DFT results

MACE-MPA-0 (machine-learned potential) predicts that Al$_4$Ga$_2$CuY [P4/mmm, tetragonal] (remark: without LO-TO splitting) has a highest zone-center phonon of 325 cm⁻¹.

HSEsol predicts that Zr$_2$TeSe$_6$ [C2/m, monoclinic] has a calculated smallest direct gap of 1.333 eV.